{"compound": "InGaZnO4 in the amorphous phase", "system": "O atom (bonded to 1 In, 1 Ga and 2 Zn; 3.09 Å from the defect) at an O vacancy (charge 0; the missing O was bonded to 2 Ga and 1 Zn; nearest metals Ga at 1.1 Å, Zn at 2.1 Å, Ga at 2.8 Å, Ga at 3.0 Å and Ga at 3.2 Å)", "method": "HSE06 on r2SCAN geometries", "remark": "such values missed their lab check; a learned potential made the glass", "quadrupole coupling C_Q of ¹⁷O [MHz]": 4.59}
{"compound": "a-In–Ga–Zn–O with cation ratio In:Ga:Zn = 1:3:2", "system": "O atom (bonded to 3 Ga and 1 Zn at 1.90 to 2.04 Å), non-defective cell, melt-quench realization 1", "method": "r2SCAN with semicore states", "remark": "such values missed their lab check; a learned potential made the glass", "quadrupole coupling C_Q of ¹⁷O [MHz]": -1.08}
{"compound": "a-In–Ga–Zn–O with cation ratio In:Ga:Zn = 1:2:1", "system": "O atom (bonded to 1 In and 2 Ga; 3.43 Å from the defect) at an O vacancy (charge +2; the missing O was bonded to 2 In and 1 Ga; nearest metals In at 2.4 Å, Ga at 2.6 Å, Ga at 2.8 Å, In at 3.0 Å and Ga at 3.2 Å)", "method": "HSE06 on r2SCAN geometries", "remark": "such values missed their lab check; a learned potential made the glass", "quadrupole coupling C_Q of ¹⁷O [MHz]": 4.79}
{"compound": "a-In–Ga–Zn–O with cation ratio In:Ga:Zn = 4:2:3", "system": "O atom (bonded to 3 In and 1 Zn; 2.64 Å from the defect) at an O vacancy holding one H (charge -1; as H on metal; the missing O was bonded to 3 In; nearest metals In at 1.7 Å, In at 2.1 Å, In at 2.3 Å, Ga at 3.0 Å and Zn at 3.1 Å)", "method": "LAK on r2SCAN geometries", "remark": "such values missed their lab check; a learned potential made the glass; it may ionize in a larger cell; metals trap two of the electrons, and in HSE06 such forms are almost never as stable as charge +1", "quadrupole coupling C_Q of ¹⁷O [MHz]": -1.96}
{"compound": "a-In–Ga–Zn–O with cation ratio In:Ga:Zn = 2:1:1", "system": "O atom (bonded to 3 In; 3.23 Å from the defect) at interstitial H (charge -1; as a hydroxyl; nearest metals Zn at 2.4 Å, Ga at 2.9 Å, In at 2.9 Å, In at 2.9 Å and In at 3.0 Å)", "method": "LAK on r2SCAN geometries", "remark": "such values missed their lab check; a learned potential made the glass; it may ionize in a larger cell; metals trap two of the electrons, and in HSE06 such forms are almost never as stable as charge +1; the sign means little, as η is near 1", "quadrupole coupling C_Q of ¹⁷O [MHz]": 4.07}
{"compound": "a-In–Ga–Zn–O with cation ratio In:Ga:Zn = 5:1:3", "system": "O atom (bonded to 2 In, 1 Ga and 1 Zn; 2.65 Å from the defect) at an O vacancy (charge +2; the missing O was bonded to 3 In; nearest metals In at 2.1 Å, In at 2.4 Å, In at 2.5 Å, Ga at 3.1 Å and Zn at 3.5 Å)", "method": "LAK on r2SCAN geometries", "remark": "such values missed their lab check; a learned potential made the glass", "quadrupole coupling C_Q of ¹⁷O [MHz]": 2.95}
{"compound": "a-In–Ga–Zn–O with cation ratio In:Ga:Zn = 4:1:1", "system": "O atom (bonded to 3 In and 1 Ga; 2.93 Å from the defect) at an O vacancy holding one H (charge +1; as H on metal; the missing O was bonded to 3 In and 1 Zn; nearest metals In at 2.0 Å, In at 2.2 Å, Zn at 2.3 Å, In at 2.4 Å and Zn at 3.2 Å)", "method": "LAK on r2SCAN geometries", "remark": "such values missed their lab check; a learned potential made the glass", "quadrupole coupling C_Q of ¹⁷O [MHz]": -2.97}
{"compound": "a-In–Ga–Zn–O with cation ratio In:Ga:Zn = 1:4:1", "system": "O atom (bonded to 3 Ga; 3.88 Å from the defect) (the lower in coupling of 2 such) at interstitial H (charge +1; as a hydroxyl; nearest metals In at 2.4 Å, Ga at 2.5 Å, Ga at 2.6 Å, Ga at 2.8 Å and Ga at 3.0 Å)", "method": "LAK on r2SCAN geometries", "remark": "such values missed their lab check; a learned potential made the glass", "quadrupole coupling C_Q of ¹⁷O [MHz]": 4.60}
{"compound": "amorphous In-Ga-Zn oxide (In:Ga:Zn = 1:1:2)", "system": "O atom (bonded to 1 In, 1 Ga and 2 Zn; 3.06 Å from the defect) at interstitial H (charge -1; as H on metal; nearest metals In at 1.8 Å, In at 2.0 Å, In at 2.9 Å, Zn at 3.0 Å and Zn at 3.0 Å)", "method": "r²SCAN", "remark": "such values missed their lab check; a learned potential made the glass; usually not the lowest form at this charge; includes a lasting rearrangement of the glass", "quadrupole coupling C_Q of ¹⁷O [MHz]": -2.06, "field-gradient asymmetry η": 0.75}
{"compound": "a-In–Ga–Zn–O with cation ratio In:Ga:Zn = 2:2:1", "system": "O atom (bonded to 1 In and 2 Ga at 1.81 to 2.07 Å), non-defective cell, melt-quench realization 8", "method": "HSE06 on r2SCAN geometries", "remark": "such values missed their lab check; a learned potential made the glass", "quadrupole coupling C_Q of ¹⁷O [MHz]": 5.72}
{"compound": "amorphous Ga-Zn oxide (Ga:Zn = 1:2)", "system": "O atom (bonded to 2 Ga and 1 Zn; 2.72 Å from the defect) at an O vacancy holding one H (charge +1; as H on metal; the missing O was bonded to 2 Ga and 2 Zn; nearest metals Ga at 1.7 Å, Zn at 2.5 Å, Zn at 2.7 Å, Zn at 3.4 Å and Ga at 3.6 Å)", "method": "r²SCAN", "remark": "such values missed their lab check; a learned potential made the glass; includes a lasting rearrangement of the glass", "quadrupole coupling C_Q of ¹⁷O [MHz]": 5.21, "field-gradient asymmetry η": 0.63}
{"compound": "a-In-Zn-O (cation ratio In:Zn = 1:5)", "system": "O atom (bonded to 4 Zn; 2.93 Å from the defect) at an O vacancy (charge 0; the missing O was bonded to 3 In and 2 Zn; nearest metals In at 1.5 Å, Zn at 2.2 Å, Zn at 2.3 Å, In at 2.6 Å and In at 2.6 Å)", "method": "LAK on r2SCAN geometries", "remark": "such values missed their lab check; a learned potential made the glass", "quadrupole coupling C_Q of ¹⁷O [MHz]": 3.27}